Computed values

Calculations on the (201) surface of Rb5Sb2As2 (No. 12) with r2SCAN yield a γ_surf of 0.2 J/m².